Simulation summary

Compound  Space group  Method  Result
EuO₆Pb₂Sb  R3̄  r²SCAN  valence-band effective DOS at 300 K 5.6e+20 per cm³; VB1–VB2 splitting in the spin channel of the VBM 0.02 eV; E_VBM − E_VBM(opposite spin) 0.05 eV
As₃GdMn₃Na₃O₁₅  P6₃/m  r2SCAN+U  valence-band effective DOS at 300 K 2.7e+20 per cm³; VB1–VB2 splitting in the spin channel of the VBM 0.00 eV; E_VBM − E_VBM(opposite spin) 1.43 eV
RbIn2NpI6  R3  r2SCAN+rVV10  valence-band effective DOS at 300 K 1e+19 per cm³; VB1–VB2 splitting in the spin channel of the VBM 0.11 eV; E_VBM − E_VBM(opposite spin) 0.19 eV
MnNiO₈P₂  R3  r2SCAN+U  valence-band effective DOS at 300 K 1.1e+21 per cm³; VB1–VB2 splitting in the spin channel of the VBM 0.00 eV; E_VBM − E_VBM(opposite spin) 0.05 eV
CoHg₂KO₄  I222  r2SCAN+U  valence-band effective DOS at 300 K 7.3e+19 per cm³; VB1–VB2 splitting in the spin channel of the VBM 0.51 eV; E_VBM − E_VBM(opposite spin) 0.11 eV
Fe₁₇InO₂₄  Imm2  r2SCAN+U  valence-band effective DOS at 300 K 3.3e+20 per cm³; VB1–VB2 splitting in the spin channel of the VBM 0.00 eV; E_VBM − E_VBM(opposite spin) 0.91 eV
Ba₅Bi₂  C2/c  r2SCAN+rVV10  valence-band effective DOS at 300 K 6.5e+19 per cm³; VB1–VB2 splitting in the spin channel of the VBM 0.00 eV; E_VBM − E_VBM(opposite spin) 0.10 eV
Ca₂O₆PuTl₂  C2/m  r²SCAN  valence-band effective DOS at 300 K 1.1e+20 per cm³; VB1–VB2 splitting in the spin channel of the VBM 0.68 eV; E_VBM − E_VBM(opposite spin) 0.78 eV
AgMnVCl6  P-31c  r2SCAN+U  valence-band effective DOS at 300 K 4.8e+19 per cm³; VB1–VB2 splitting in the spin channel of the VBM 0.00 eV; E_VBM − E_VBM(opposite spin) 0.51 eV
BaBr₈MnSr₂  P2/m  r2SCAN+U+rVV10  valence-band effective DOS at 300 K 1.1e+20 per cm³; VB1–VB2 splitting in the spin channel of the VBM 0.06 eV; E_VBM − E_VBM(opposite spin) 0.22 eV
orthorhombic CoEuO₃  -  r2SCAN+U  valence-band effective DOS at 300 K 9.7e+19 per cm³; VB1–VB2 splitting in the spin channel of the VBM 0.00 eV; E_VBM − E_VBM(opposite spin) 0.38 eV
Cl₈Mn₂PbTl  P3̄  r2SCAN+U+rVV10  valence-band effective DOS at 300 K 4.1e+20 per cm³; VB1–VB2 splitting in the spin channel of the VBM 0.00 eV; E_VBM − E_VBM(opposite spin) 0.15 eV
AlCrRuZr  F4̄3m  r²SCAN  valence-band effective DOS at 300 K 7.4e+18 per cm³; VB1–VB2 splitting in the spin channel of the VBM 0.00 eV; E_VBM − E_VBM(opposite spin) 0.59 eV
ZnPaMo2O8  I-4  r2SCAN+U  valence-band effective DOS at 300 K 2.5e+19 per cm³; VB1–VB2 splitting in the spin channel of the VBM 0.33 eV; E_VBM − E_VBM(opposite spin) 1.70 eV
CoMn2Fe3(PO4)6  P1  r2SCAN+U  valence-band effective DOS at 300 K 2.4e+20 per cm³; VB1–VB2 splitting in the spin channel of the VBM 0.05 eV; E_VBM − E_VBM(opposite spin) 0.01 eV
F₆LaTi  Immm  r2SCAN+U  valence-band effective DOS at 300 K 6.8e+20 per cm³
β-sodium titanium pyrophosphate  -  r2SCAN+U  valence-band effective DOS at 300 K 6.2e+20 per cm³; VB1–VB2 splitting in the spin channel of the VBM 0.00 eV; E_VBM − E_VBM(opposite spin) 2.69 eV
monoclinic Mo₉O₂₆  P2/c  r2SCAN+U  valence-band effective DOS at 300 K 4.8e+19 per cm³; VB1–VB2 splitting in the spin channel of the VBM 0.75 eV; E_VBM − E_VBM(opposite spin) 0.27 eV
LaN₄Pu₂  Cmc2₁  r²SCAN  valence-band effective DOS at 300 K 3e+20 per cm³; VB1–VB2 splitting in the spin channel of the VBM 0.00 eV; E_VBM − E_VBM(opposite spin) 0.51 eV
F₆MgRbTi  Imma  r2SCAN+U  valence-band effective DOS at 300 K 2.3e+21 per cm³; VB1–VB2 splitting in the spin channel of the VBM 0.00 eV
CaFe3O(PO4)3  P21/m  r2SCAN+U  valence-band effective DOS at 300 K 4.1e+20 per cm³; VB1–VB2 splitting in the spin channel of the VBM 0.00 eV; E_VBM − E_VBM(opposite spin) 0.03 eV
Ba₂Na₃NpO₆  C2/m  r²SCAN  valence-band effective DOS at 300 K 7.6e+20 per cm³; VB1–VB2 splitting in the spin channel of the VBM 0.53 eV; E_VBM − E_VBM(opposite spin) 2.05 eV
Na₃Se₆U₂V  C2/m  r²SCAN  valence-band effective DOS at 300 K 2.5e+20 per cm³; VB1–VB2 splitting in the spin channel of the VBM 0.06 eV; E_VBM − E_VBM(opposite spin) 1.81 eV
Tl2PuSbTe4  P2/m  r2SCAN+rVV10  valence-band effective DOS at 300 K 2.4e+18 per cm³; VB1–VB2 splitting in the spin channel of the VBM 0.94 eV; E_VBM − E_VBM(opposite spin) 0.13 eV